| crystal | space group | system | theory | remark | result |
|---|---|---|---|---|---|
| C15 TaCo2 | Fd-3m | Mo substituting for Co, 1 in 16 | DFT (r2SCAN) | - | density of states within about 0.4 eV of the Fermi level 1.049 states/eV per atom; spin polarisation near the Fermi level -0.87 %; largest spin moment on one atom 1.542 μB |
| hexagonal AlTi₄C₃ | P6₃/mmc, no. 194 | Al-site Ni, 25% Ni | DFT (r2SCAN) | - | density of states within about 0.4 eV of the Fermi level 0.300 states/eV per atom |
| hexagonal Ti₄C₂SSe | P6̄m2, no. 187 | S-site As, 1 in 4 | optB86b-vdW | - | density of states within about 0.4 eV of the Fermi level 0.324 states/eV per atom |
| hexagonal AlNb₄C₂P | P6̄m2, no. 187 | - | hybrid DFT (HSE06) | doubtful: the cell isn't fully relaxed | density of states within about 0.4 eV of the Fermi level 0.306 states/eV per atom |
| rhombohedral Cu₄BaP₂ | R3̄m, no. 166 | Cu-site Cd (6-fold site), 1 in 16 | hybrid DFT (HSE06) | - | density of states within about 0.4 eV of the Fermi level 0.144 states/eV per atom |
| monoclinic Nb₂HfC₂ | C2/m, no. 12 | - | DFT (PBEsol) | - | density of states within about 0.4 eV of the Fermi level 0.336 states/eV per atom |
| monoclinic Al₃Ga₃N₅P | Cm, no. 8 | neutral Al-on-Ga antisite (site 1 of 3), 36-atom cell | DFT (PBEsol) | - | density of states within about 0.4 eV of the Fermi level 0.028 states/eV per atom |
| AlB2-type UB₂ | - | - | DFT (r2SCAN) | - | density of states within about 0.4 eV of the Fermi level 0.920 states/eV per atom |
| cubic InNi₃N | Pm3̄m, no. 221 | In-site Zn, 1 in 8 | DFT-LDA | - | density of states within about 0.4 eV of the Fermi level 0.518 states/eV per atom |
| Mg2B | C2/m | P substituting for B, 1 in 18 | DFT (r2SCAN) | - | density of states within about 0.4 eV of the Fermi level 0.275 states/eV per atom |
| TaRuCoZn | F-43m | - | HISS | - | density of states within about 0.4 eV of the Fermi level 0.033 states/eV per atom |
| PdCuF6 | R-3 | - | DFT (r2SCAN) | - | density of states within about 0.4 eV of the Fermi level 0.281 states/eV per atom; spin polarisation near the Fermi level -99.96 %; largest spin moment on one atom 0.899 μB |
| MoN | P63/mmc | - | hybrid DFT (HSE06) | - | density of states within about 0.4 eV of the Fermi level 0.301 states/eV per atom |
| tetragonal Cu₂LaO₄ | I4₁/a, no. 88 | neutral vacancy on the La sublattice, 28-atom cell | r²SCAN+D4 | - | density of states within about 0.4 eV of the Fermi level 0.247 states/eV per atom; spin polarisation near the Fermi level 30.95 %; net spin moment of the cell 0.999 μB; largest spin moment on one atom 0.154 μB |
| tetragonal Pd₃RhSc₄ | P4/mmm, no. 123 | Pd-site Ni (next to 6 Pd and 8 Sc), 1 in 12 | DFT (PBEsol) | - | density of states within about 0.4 eV of the Fermi level 0.670 states/eV per atom |
| hexagonal Ru₂B₃ | P6₃/mmc, no. 194 | B-site Al (6-fold site), 1 in 24 | DFT (PBEsol) | - | density of states within about 0.4 eV of the Fermi level 0.241 states/eV per atom |
| beta-Nb₂C | - | Nb-site La, 5.56% La | MS0 | - | density of states within about 0.4 eV of the Fermi level 0.542 states/eV per atom |
| Ti5Ge3 | P63/mcm | V substituting for Ti (8-fold site), 1 in 20 | DFT (r2SCAN) | - | density of states within about 0.4 eV of the Fermi level 0.672 states/eV per atom |
| orthorhombic GaIn₄Te₄Se | Imm2, no. 44 | - | r²SCAN+SOC | - | density of states within about 0.4 eV of the Fermi level 0.414 states/eV per atom |
| monoclinic SnVHf₁₀Sb₄ | C2, no. 5 | - | r²SCAN+SOC | - | density of states within about 0.4 eV of the Fermi level 0.726 states/eV per atom |
| cubic NiRuSc₂ | Fm3̄m, no. 225 | neutral Ni-on-Ru antisite, 32-atom cell | DFT (PBEsol) | - | density of states within about 0.4 eV of the Fermi level 0.503 states/eV per atom |
| orthorhombic InTeS | Cmcm, no. 63 | Te-site Bi, 1 in 12 | DFT (r2SCAN) | - | density of states within about 0.4 eV of the Fermi level 0.173 states/eV per atom |
| 2Ha-TaSe₂ | - | Ta-site Zr, 1 in 8 | r²SCAN+rVV10 | - | density of states within about 0.4 eV of the Fermi level 0.515 states/eV per atom |
| tetragonal Ni₂IrGe | P4/mmm, no. 123 | neutral vacancy on the Ni sublattice, 32-atom cell | BEEF-vdW | - | density of states within about 0.4 eV of the Fermi level 0.933 states/eV per atom |
| tetragonal RuAsO₄ | I4₁md, no. 109 | O-site H (next to 2 As and 1 Ru), 1 in 16 | HISS | - | density of states within about 0.4 eV of the Fermi level 0.146 states/eV per atom |
| rhombohedral Ga₄Rh₂IrSr | R3̄m, no. 166 | Sr-site Na, 1 in 4 | DFT-LDA | - | density of states within about 0.4 eV of the Fermi level 0.377 states/eV per atom |
| monoclinic MoW₃ | C2/m, no. 12 | Mo-site Nb, 1 in 8 | HSEsol | - | density of states within about 0.4 eV of the Fermi level 0.355 states/eV per atom |
| trigonal Pb₂Ag₅O₆ | P3̄1m, no. 162 | - | BEEF-vdW | - | density of states within about 0.4 eV of the Fermi level 0.108 states/eV per atom |
| tetragonal Ir₂FeMg | P4/mmm, no. 123 | Fe-site Ru, 1 in 8 | DFT (PBEsol) | - | density of states within about 0.4 eV of the Fermi level 0.878 states/eV per atom; spin polarisation near the Fermi level 3.35 %; net spin moment of the cell 0.799 μB; largest spin moment on one atom 2.154 μB |
| Sc2Pd5Au5 | C2/m | - | r²SCAN+SOC | - | density of states within about 0.4 eV of the Fermi level 0.307 states/eV per atom |
| TaMoS4 | Pmma | - | rVV10 | - | density of states within about 0.4 eV of the Fermi level 0.506 states/eV per atom; shear modulus (Hill average) 29.94 GPa; Young's modulus (Hill average) 76.06 GPa; Poisson's ratio (Hill average) 0.270 |
| orthorhombic Au₂CaSi₂ | Fmmm, no. 69 | - | DFT (PBEsol) | - | density of states within about 0.4 eV of the Fermi level 0.284 states/eV per atom |